Calculated properties

r2SCAN+SOC run on Al1 Sb2 Ti5 Zr1 (Amm2, orthorhombic) (remark: doubtful: it includes the strain energy of another functional's geometry) finished: formation energy from the elements = -0.45 eV atom⁻¹
DFT (LDA) run on Al1 In4 P1 Sb4 (R3m, rhombohedral) (remark: doubtful: it includes the strain energy of another functional's geometry) finished: formation energy from the elements = -0.07 eV atom⁻¹
optB88-vdW run on Cd1 Cs1 Lu1 S3 (Cmcm, orthorhombic) finished: formation energy from the elements = -1.63 eV atom⁻¹
DFT-PBEsol run on Al4 As3 B1 Sb2 (Cm, monoclinic) finished: formation energy from the elements = -0.15 eV atom⁻¹
LAK run on B6 Mn2 Y1 (Immm, orthorhombic) (remark: doubtful: it includes the strain energy of another functional's geometry) finished: formation energy from the elements = -0.41 eV atom⁻¹
DFT (LDA) run on Cd3 Pb1 S3 Se1 (Amm2, orthorhombic) (remark: doubtful: it includes the strain energy of another functional's geometry) finished: formation energy from the elements = -0.53 eV atom⁻¹
AM05 run on MgTi3Ru4 (R-3m) (remark: doubtful: it includes the strain energy of another functional's geometry) finished: formation energy from the elements = -0.51 eV atom⁻¹
DFT-PBEsol run on AgPt (P4/mmm) finished: formation energy from the elements = 0.06 eV atom⁻¹